Computed values

We ran optB86b-vdW on SnSSe/HfSe₂ heterobilayer (top/bottom) in AbC/BaC stacking, upper layer Se-Sn-S bottom to top (stacking listed bottom to top, anions in uppercase, layers strained to a common in-plane lattice constant) (remark: not checked against measurements) and found that its calculated electronic band gap is 0.39 eV.

When the product complex of the gas-phase abstraction Cu(acac)2 + O → Cu(CH3C(O)CHC(CH2)O)(acac) + OH (quartet; acac: acetylacetonate) is calculated with ωB97X-D3(BJ), the S_rel (298 K, 1 bar, separated reactants as zero) is -93.1 J/(mol K), the Hirshfeld charge of the first reactant fragment is 0.22 e and the excess of spin-up over spin-down electrons on the first reactant's atoms is 2.05.